Relaxed structures from a DFT study of interstitial O at the threading mixed (a+c) dislocation in AlN (P63mc)

They can include metastable forms and reference structures, such as a clean host or a free molecule. Learned potentials proposed many of the starting structures, and made any amorphous part.

The defect in the dipole's cell (Al336N336O, charge -2), relaxed in r2SCAN:
673
Lattice="18.421 -18.8895 1.8583 18.7425 18.8895 -2.6399 0 0 9.9566" pbc="T T T"
N 22.907 11.649 -1.527
Al 27.5 7.207 -1.388
N 19.846 11.699 -1.405
N 16.714 11.765 -1.448
Al 25.946 9.837 -1.252
N 21.597 14.373 -1.252
N 15.354 14.566 -1.26
Al 13.481 9.979 -1.19
N 18.534 14.425 -1.203
Al 24.444 7.192 -1.071
Al 26.085 4.554 -1.04
Al 15.102 7.226 -1.017
Al 22.883 9.863 -0.986
Al 24.474 12.512 -0.999
Al 18.254 7.225 -0.89
Al 21.37 7.199 -0.908
Al 16.647 9.94 -0.945
Al 19.79 9.896 -0.882
Al 15.14 12.709 -0.913
N 20.423 17.109 -0.938
N 17.35 17.2 -0.889
Al 27.88 1.982 -0.785
Al 16.825 4.53 -0.809
Al 19.952 4.524 -0.777
Al 23.039 4.513 -0.847
Al 18.316 12.61 -0.76
Al 21.421 12.567 -0.798
Al 31.337 1.276 -0.7
Al 24.829 1.838 -0.695
Al 29.57 -0.566 -0.554
Al 34.468 1.003 -0.612
Al 18.664 1.829 -0.591
Al 21.75 1.821 -0.619
Al 26.617 -0.824 -0.451
Al 20.122 15.293 -0.536
Al 17.058 15.368 -0.526
N 31.856 4.675 -0.275
Al 18.938 18.029 -0.22
Al 28.44 -3.54 -0.056
Al 9.441 0.458 -0.07
Al 33.389 3.704 -0.07
N 7.09 4.405 -0.021
Al 6.557 0.779 0.064
Al 3.5 0.869 0.083
Al 13.171 -3.681 0.243
N 8.82 7.077 0.273
Al 30.24 -6.178 0.375
Al 5.426 3.535 0.392
N 29.048 4.558 0.384
N 10.374 9.871 0.39
N 10.373 4.266 0.467
N 27.456 7.216 0.488
Al 8.618 3.435 0.596
N 11.961 7.118 0.623
N 25.909 9.863 0.631
Al 11.765 -6.383 0.724
N 8.728 -4.678 0.652
Al 7.183 6.199 0.685
N 13.514 9.976 0.728
N 7.181 -7.29 0.811
N 26.074 4.532 0.842
N 24.426 7.194 0.817
Al 30.622 3.678 0.861
N 13.67 4.42 0.949
Al 29.039 6.331 0.909
N 15.119 7.21 0.897
N 22.863 9.876 0.906
N 24.43 12.55 0.888
Al 10.258 -9.037 0.997
Al 10.28 -3.886 1.019
N 32.765 -1.515 1.024
N 23.045 4.501 1.046
Al 10.359 6.129 1.018
N 18.267 7.213 1.014
N 21.37 7.195 0.988
N 16.669 9.932 0.962
N 19.79 9.897 1.017
N 15.196 12.728 1.004
N 31.225 1.825 1.071
N 27.929 1.895 1.106
N 16.844 4.507 1.099
N 19.967 4.509 1.123
Al 11.929 8.991 1.147
Al 27.482 8.973 1.057
N 18.323 12.619 1.144
N 21.399 12.59 1.099
Al 8.75 -6.428 1.222
N 5.844 -4.585 1.188
N 24.844 1.815 1.204
N 29.551 -0.6 1.327
N 34.463 1.12 1.287
N 12.493 1.619 1.322
N 15.592 1.773 1.305
N 18.682 1.81 1.311
N 21.766 1.805 1.281
Al 26 6.316 1.32
Al 13.498 11.86 1.296
N 26.595 -0.848 1.444
Al 27.66 3.693 1.396
Al 13.549 6.274 1.397
Al 24.42 8.966 1.385
Al 15.061 9.052 1.441
N 20.126 15.329 1.36
N 17.148 15.38 1.367
N 7.807 -1.975 1.51
N 20.484 -0.9 1.511
N 23.549 -0.898 1.48
Al 12.151 3.452 1.527
Al 22.935 6.296 1.547
N 4.75 -1.838 1.627
N 11.315 -1.329 1.634
N 14.336 -0.987 1.633
N 17.412 -0.909 1.558
Al 24.624 3.62 1.633
Al 16.704 6.331 1.587
Al 19.836 6.315 1.632
Al 18.22 9.019 1.584
Al 21.34 8.981 1.564
Al 22.929 11.638 1.561
Al 16.702 11.731 1.607
N 22.319 -14.394 1.715
N 19.206 -14.338 1.742
Al 7.402 -3.757 1.747
N 19.2 -3.607 1.738
N 22.263 -3.616 1.697
N 25.322 -3.601 1.724
Al 32.628 -3.272 1.679
Al 34.301 -0.702 1.688
Al 15.311 3.596 1.706
Al 21.545 3.612 1.743
Al 19.85 11.675 1.675
N 18.934 18.072 1.675
N 28.334 -3.515 1.835
O 30.889 -3.099 1.786
N 9.413 0.488 1.792
Al 26.451 0.975 1.846
Al 18.44 3.624 1.766
N 33.374 3.826 1.813
Al 21.61 14.348 1.835
N 16.146 -14.269 1.907
N 24.064 -11.752 1.914
N 20.921 -11.692 1.871
N 22.523 -9.033 1.913
N 20.904 -6.319 1.855
N 24.01 -6.336 1.869
N 16.151 -3.627 1.861
Al 31.111 -1.301 1.936
Al 23.351 0.916 1.914
Al 29.588 1.219 1.86
Al 18.587 14.389 1.885
Al 15.575 14.477 1.915
Al 18.837 -17.971 1.981
N 17.827 -11.645 1.983
N 25.662 -9.06 2.01
N 19.413 -8.994 1.954
N 17.822 -6.304 1.957
N 27.139 -6.303 1.998
Al 4.424 -3.648 2.006
N 6.566 0.817 1.954
Al 14.117 0.844 2.004
N 3.518 0.899 1.981
Al 17.181 0.908 1.981
Al 20.262 0.913 1.958
Al 32.929 2.047 2.025
N 16.333 -8.976 2.14
N 13.145 -3.755 2.108
Al 25.131 -1.776 2.142
Al 28.181 -1.681 2.108
Al 20.418 17.079 2.142
Al 20.725 -15.298 2.228
N 14.767 -6.339 2.192
Al 18.988 -1.796 2.194
Al 22.058 -1.8 2.154
Al 11.172 0.529 2.176
Al 17.36 17.148 2.17
Al 17.654 -15.253 2.316
N 14.764 -11.605 2.272
N 30.314 -6.189 2.285
Al 15.928 -1.817 2.278
Al 9.488 -1.48 2.338
Al 6.359 -1.018 2.293
N 5.45 3.569 2.298
Al 22.461 -12.624 2.421
Al 17.713 -4.504 2.447
Al 20.762 -4.51 2.355
Al 23.835 -4.512 2.354
Al 12.89 -1.966 2.399
Al 3.267 -0.922 2.363
Al 19.362 -12.583 2.46
Al 20.964 -9.91 2.504
Al 24.081 -9.945 2.529
N 13.26 -8.976 2.465
Al 19.381 -7.204 2.516
Al 22.47 -7.224 2.466
Al 25.597 -7.226 2.537
Al 26.906 -4.462 2.452
N 8.634 3.439 2.487
Al 17.887 -9.883 2.625
N 11.713 -6.346 2.602
N 7.208 6.214 2.594
Al 16.307 -12.541 2.662
N 11.722 -11.608 2.696
Al 27.222 -9.966 2.706
Al 16.332 -7.203 2.697
Al 14.707 -4.551 2.658
Al 29.966 -4.321 2.661
Al 8.194 1.599 2.652
Al 5.113 1.742 2.667
Al 2.028 1.806 2.683
N 30.428 3.832 2.651
Al 28.746 -7.155 2.755
N 10.154 -3.663 2.786
N 28.939 6.387 2.79
Al 14.832 -9.86 2.896
N 10.205 -9.006 2.876
Al 31.965 4.682 2.873
N 10.413 6.123 2.94
N 27.42 8.979 2.942
Al 13.291 -7.217 3.024
Al 7.092 4.372 3.043
Al 13.287 -12.513 3.063
N 8.696 -6.37 3.099
Al 11.707 -4.561 3.117
N 11.967 8.962 3.063
N 25.929 6.3 3.209
N 13.552 11.821 3.208
Al 11.785 -9.874 3.29
N 27.524 3.655 3.262
N 13.581 6.25 3.307
Al 8.793 7.079 3.336
N 24.376 8.957 3.275
N 12.137 3.455 3.42
N 22.888 6.276 3.442
N 15.09 9.035 3.352
Al 10.266 -7.263 3.469
N 32.789 -3.172 3.51
N 24.546 3.584 3.526
Al 10.411 4.302 3.55
Al 29.065 4.648 3.484
N 16.704 6.312 3.493
N 19.813 6.297 3.532
N 18.226 9.012 3.488
N 21.32 8.978 3.46
Al 10.352 9.896 3.454
N 22.91 11.648 3.451
N 16.733 11.734 3.52
N 7.308 -3.669 3.611
N 34.378 -0.633 3.573
N 15.292 3.571 3.613
N 21.494 3.582 3.642
Al 27.482 7.233 3.591
N 19.853 11.691 3.574
N 31.322 -0.593 3.654
N 26.405 0.935 3.748
N 18.407 3.597 3.67
Al 11.941 7.14 3.682
Al 25.94 9.846 3.726
N 21.612 14.369 3.73
Al 8.854 -4.636 3.769
N 23.302 0.88 3.815
N 29.52 1.238 3.759
Al 13.482 9.983 3.777
N 15.545 14.449 3.801
N 18.575 14.414 3.791
N 18.851 -17.928 3.883
Al 7.233 -7.278 3.907
N 4.378 -3.601 3.896
N 14.092 0.807 3.899
N 17.146 0.873 3.88
N 20.218 0.88 3.859
N 33 2.05 3.923
Al 26.072 4.558 3.939
Al 24.438 7.195 3.908
N 25.114 -1.807 4.045
N 28.212 -1.714 4.012
N 11.155 0.557 4.05
Al 13.647 4.467 4.01
Al 15.101 7.225 3.961
Al 16.656 9.923 4.036
Al 22.882 9.863 3.993
Al 24.473 12.514 3.98
N 20.437 17.101 4.045
N 20.745 -15.267 4.129
N 18.948 -1.829 4.092
N 22.023 -1.831 4.055
Al 32.822 -1.489 4.131
Al 23.036 4.512 4.132
Al 18.256 7.219 4.09
Al 21.369 7.197 4.071
Al 19.792 9.892 4.098
Al 15.165 12.642 4.091
N 17.368 17.164 4.085
N 17.667 -15.202 4.208
N 15.888 -1.857 4.174
N 9.434 -1.374 4.238
N 6.311 -0.963 4.195
Al 27.899 1.995 4.167
Al 16.825 4.529 4.169
Al 19.952 4.522 4.201
Al 18.32 12.6 4.215
Al 21.423 12.565 4.181
N 22.472 -12.602 4.323
Al 5.869 -4.61 4.286
N 17.67 -4.53 4.339
N 20.734 -4.532 4.253
N 23.83 -4.534 4.259
N 12.873 -2.021 4.277
N 3.234 -0.874 4.261
Al 31.376 1.205 4.298
Al 24.837 1.837 4.283
N 19.365 -12.557 4.355
N 20.957 -9.901 4.402
N 24.086 -9.942 4.436
N 19.354 -7.211 4.411
N 22.456 -7.232 4.368
N 25.597 -7.239 4.45
N 26.953 -4.484 4.365
Al 29.578 -0.575 4.439
Al 34.519 1.055 4.368
Al 12.497 1.69 4.392
Al 15.579 1.805 4.38
Al 18.666 1.829 4.388
Al 21.754 1.82 4.36
Al 20.135 15.287 4.45
N 16.299 -12.498 4.548
N 17.867 -9.869 4.516
N 14.643 -4.585 4.54
N 30.074 -4.417 4.54
Al 26.632 -0.824 4.535
N 8.148 1.663 4.543
Al 17.091 15.342 4.49
Al 17.351 -17.006 4.601
N 27.242 -9.983 4.621
N 16.289 -7.209 4.584
Al 7.757 -2.049 4.61
Al 17.403 -0.885 4.637
Al 20.477 -0.883 4.59
Al 23.555 -0.881 4.561
N 5.083 1.789 4.566
N 2.006 1.851 4.581
N 28.764 -7.198 4.669
Al 4.729 -1.87 4.705
Al 11.287 -1.209 4.73
Al 14.327 -0.944 4.709
N 31.919 4.724 4.739
Al 18.946 18.02 4.75
Al 19.24 -14.366 4.824
Al 22.338 -14.42 4.79
N 14.8 -9.842 4.78
Al 19.199 -3.59 4.819
Al 22.271 -3.599 4.777
Al 25.366 -3.577 4.811
N 13.257 -12.448 4.942
Al 20.937 -11.702 4.95
N 13.234 -7.234 4.907
Al 20.906 -6.306 4.933
Al 24.01 -6.317 4.941
Al 16.156 -3.601 4.947
Al 28.528 -3.512 4.937
Al 9.444 0.458 4.907
Al 33.414 3.711 4.909
Al 16.202 -14.299 5
Al 24.061 -11.756 4.985
Al 19.428 -8.99 5.036
Al 22.524 -9.024 4.988
Al 17.833 -6.29 5.041
N 11.619 -4.637 4.984
Al 6.562 0.779 5.042
N 7.092 4.407 4.957
Al 17.865 -11.656 5.071
Al 25.65 -9.042 5.08
Al 27.143 -6.27 5.069
Al 3.509 0.87 5.061
N 11.736 -9.87 5.17
Al 16.366 -8.97 5.228
Al 13.173 -3.679 5.22
N 10.205 -7.284 5.348
Al 14.791 -6.319 5.286
Al 30.288 -6.107 5.337
N 28.975 4.648 5.339
N 8.823 7.081 5.251
Al 14.827 -11.608 5.36
Al 5.43 3.536 5.37
N 10.373 4.267 5.445
N 10.384 9.883 5.364
N 27.44 7.244 5.473
Al 13.306 -8.986 5.56
N 8.73 -4.674 5.63
Al 8.62 3.435 5.575
N 11.959 7.114 5.6
N 25.901 9.874 5.611
Al 11.765 -6.378 5.702
Al 30.566 3.882 5.702
Al 7.186 6.202 5.663
N 13.513 9.951 5.699
Al 11.777 -11.624 5.789
N 7.179 -7.285 5.788
N 26.058 4.543 5.821
N 24.418 7.201 5.795
N 13.67 4.418 5.927
Al 29.021 6.391 5.905
N 15.12 7.204 5.875
N 16.667 9.93 5.945
N 22.857 9.882 5.885
N 24.422 12.556 5.868
Al 10.252 -9.028 5.973
Al 10.28 -3.881 5.999
N 32.758 -1.472 6.004
N 23.042 4.503 6.025
Al 10.358 6.129 5.996
N 18.267 7.213 5.994
N 21.366 7.198 5.967
Al 27.474 8.995 6.041
N 19.785 9.904 5.998
N 15.158 12.662 5.996
Al 32.552 -3.305 6.095
N 27.927 1.931 6.057
N 16.845 4.506 6.078
N 19.967 4.509 6.102
Al 11.926 8.984 6.125
N 18.298 12.624 6.118
N 21.387 12.595 6.078
Al 8.749 -6.423 6.2
N 5.849 -4.585 6.167
N 31.411 1.356 6.205
N 24.852 1.815 6.182
N 29.576 -0.604 6.308
N 34.531 1.078 6.274
N 12.494 1.619 6.3
N 15.593 1.773 6.283
N 18.684 1.81 6.29
N 21.77 1.804 6.259
Al 25.988 6.327 6.3
Al 13.489 11.805 6.283
N 20.056 15.326 6.346
N 26.641 -0.852 6.43
Al 27.642 3.723 6.378
Al 13.549 6.272 6.375
Al 15.062 9.044 6.42
Al 24.414 8.972 6.365
N 16.953 15.372 6.379
N 17.363 -16.951 6.499
N 7.809 -1.974 6.489
N 17.416 -0.909 6.536
N 20.492 -0.9 6.489
N 23.568 -0.899 6.459
Al 12.152 3.451 6.506
Al 22.93 6.299 6.526
Al 21.335 8.986 6.543
Al 22.919 11.645 6.541
N 4.756 -1.839 6.606
N 11.315 -1.33 6.613
N 14.338 -0.987 6.611
Al 24.619 3.622 6.613
Al 16.705 6.329 6.566
Al 19.835 6.315 6.611
Al 18.218 9.021 6.564
Al 16.689 11.737 6.6
N 18.888 18.061 6.647
N 22.325 -14.391 6.693
N 19.217 -14.329 6.719
Al 7.403 -3.755 6.727
N 19.209 -3.606 6.716
N 22.289 -3.614 6.676
N 25.396 -3.596 6.708
Al 34.345 -0.742 6.678
Al 15.311 3.595 6.684
Al 18.441 3.623 6.744
Al 21.544 3.612 6.722
Al 19.835 11.688 6.652
Al 15.243 14.482 6.735
N 20.926 -11.688 6.849
N 20.911 -6.317 6.833
N 24.026 -6.331 6.846
N 16.155 -3.626 6.839
N 28.579 -3.51 6.837
Al 31.336 -0.536 6.787
N 9.415 0.489 6.769
Al 26.463 0.977 6.821
Al 29.545 1.299 6.842
N 33.398 3.779 6.779
Al 21.569 14.354 6.813
N 16.16 -14.261 6.886
N 24.067 -11.747 6.893
N 19.417 -8.991 6.933
N 22.528 -9.027 6.891
N 17.826 -6.301 6.935
N 6.57 0.817 6.932
Al 20.265 0.913 6.936
Al 23.357 0.915 6.891
Al 18.476 14.398 6.86
Al 18.854 -17.961 6.955
N 17.833 -11.641 6.962
N 25.668 -9.049 6.99
N 27.172 -6.293 6.978
Al 4.429 -3.647 6.987
Al 14.118 0.844 6.982
N 3.527 0.897 6.96
Al 17.182 0.908 6.959
Al 33.026 2.001 7.022
N 16.339 -8.97 7.118
N 13.145 -3.754 7.086
Al 22.071 -1.799 7.132
Al 25.162 -1.771 7.12
Al 28.268 -1.68 7.106
Al 20.386 17.08 7.119
Al 20.733 -15.294 7.206
N 14.777 -11.587 7.245
N 14.769 -6.337 7.17
Al 18.993 -1.796 7.172
Al 11.173 0.529 7.154
Al 17.308 17.142 7.167
Al 17.672 -15.238 7.298
N 30.384 -6.192 7.255
Al 20.776 -4.507 7.332
Al 23.877 -4.505 7.328
Al 15.931 -1.817 7.256
Al 9.488 -1.477 7.317
Al 6.361 -1.018 7.273
Al 3.272 -0.923 7.342
N 5.452 3.567 7.277
Al 19.369 -12.578 7.439
Al 22.465 -12.621 7.399
N 13.264 -8.97 7.444
Al 22.479 -7.218 7.444
Al 17.718 -4.502 7.424
Al 27.035 -4.441 7.422
Al 12.892 -1.966 7.378
Al 20.969 -9.905 7.482
Al 24.086 -9.939 7.508
Al 19.386 -7.2 7.494
Al 25.615 -7.21 7.52
N 8.636 3.438 7.466
N 30.436 3.695 7.475
Al 16.312 -12.533 7.639
Al 17.891 -9.879 7.603
N 11.713 -6.344 7.58
Al 14.709 -4.55 7.636
Al 8.195 1.598 7.631
Al 5.117 1.741 7.646
N 7.206 6.21 7.571
N 11.724 -11.596 7.672
Al 27.23 -9.958 7.681
Al 16.335 -7.199 7.676
Al 28.778 -7.131 7.735
Al 2.036 1.803 7.661
N 10.151 -3.662 7.768
Al 31.962 4.601 7.82
N 28.968 6.333 7.785
Al 14.839 -9.848 7.876
N 10.203 -8.999 7.854
Al 30.302 -4.353 7.862
N 32.155 -3.467 7.931
N 10.412 6.12 7.919
N 27.429 8.963 7.924
Al 13.293 -7.212 8.003
Al 7.092 4.37 8.021
N 11.966 8.953 8.044
Al 13.306 -12.461 8.056
N 8.692 -6.366 8.079
Al 11.706 -4.559 8.096
N 27.542 3.65 8.245
N 25.934 6.296 8.185
N 13.527 11.81 8.203
Al 11.786 -9.861 8.266
N 13.582 6.249 8.286
Al 8.789 7.072 8.313
N 15.088 9.037 8.332
N 24.377 8.956 8.253
Al 10.264 -7.257 8.447
N 12.137 3.454 8.399
N 22.89 6.277 8.421
N 21.318 8.981 8.439
Al 10.341 9.869 8.432
N 24.551 3.586 8.505
Al 10.411 4.3 8.529
Al 29.138 4.564 8.478
N 16.704 6.313 8.472
N 19.812 6.3 8.511
N 18.22 9.022 8.468
N 7.298 -3.667 8.592
N 34.257 -0.751 8.556
N 15.292 3.571 8.591
N 18.407 3.598 8.648
N 21.495 3.584 8.621
Al 8.847 -4.633 8.749
N 31.314 -0.551 8.658
N 26.39 0.936 8.723
N 29.469 1.224 8.707
Al 11.942 7.136 8.662
N 20.215 0.88 8.837
N 23.295 0.881 8.792
N 18.873 -17.937 8.858
Al 7.226 -7.269 8.887
N 4.351 -3.6 8.877
N 14.091 0.807 8.877
N 17.145 0.873 8.858
N 33.012 2.041 8.889
N 22.017 -1.831 9.032
N 25.1 -1.806 9.019
N 28.198 -1.72 9.004
N 11.153 0.556 9.029
Al 13.647 4.467 8.989
N 20.75 -15.269 9.109
N 18.944 -1.83 9.07
Al 32.651 -1.659 9.095
N 17.678 -15.21 9.191
N 20.726 -4.534 9.229
N 23.809 -4.538 9.228
N 15.886 -1.858 9.152
N 9.429 -1.373 9.216
N 6.301 -0.963 9.174
N 3.213 -0.876 9.24
N 19.365 -12.559 9.334
N 22.472 -12.603 9.301
N 22.452 -7.234 9.346
Al 5.852 -4.605 9.266
N 17.666 -4.533 9.316
N 26.894 -4.491 9.312
N 12.871 -2.022 9.256
N 20.955 -9.902 9.38
N 24.084 -9.944 9.413
N 19.351 -7.213 9.389
N 25.591 -7.243 9.428
Al 12.496 1.689 9.371
Al 15.578 1.805 9.358
N 16.296 -12.51 9.524
N 17.865 -9.873 9.494
N 14.642 -4.587 9.519
Al 23.546 -0.879 9.538
N 8.144 1.662 9.521
N 5.076 1.787 9.545
Al 17.383 -17.017 9.587
N 27.235 -9.997 9.596
N 16.286 -7.215 9.564
N 28.738 -7.249 9.643
N 29.875 -4.565 9.574
Al 7.751 -2.046 9.588
Al 17.401 -0.885 9.615
Al 20.473 -0.883 9.568
N 1.992 1.845 9.56
Al 4.714 -1.868 9.684
Al 11.284 -1.21 9.708
Al 14.325 -0.944 9.688
Al 19.245 -14.368 9.805
Al 22.34 -14.421 9.769
N 14.796 -9.859 9.761
Al 19.195 -3.591 9.797
Al 22.26 -3.6 9.752
Al 25.335 -3.58 9.776
N 13.255 -12.493 9.926
Al 20.936 -11.702 9.928
N 13.233 -7.241 9.886
Al 20.903 -6.307 9.911
Al 24.006 -6.317 9.917
Al 16.153 -3.603 9.925
Al 16.207 -14.311 9.979
Al 24.06 -11.758 9.962
Al 17.861 -11.661 10.049
Al 19.426 -8.992 10.015
Al 22.522 -9.025 9.965
Al 17.83 -6.293 10.019
Al 27.141 -6.27 10.034
N 11.62 -4.641 9.963
N 11.738 -9.888 10.147
Al 25.648 -9.046 10.055
Al 16.361 -8.978 10.208
Al 14.822 -11.631 10.347
N 10.206 -7.291 10.326
Al 14.789 -6.323 10.265
Al 13.305 -8.994 10.539
Al 11.789 -11.643 10.779
N 17.334 -16.987 11.481
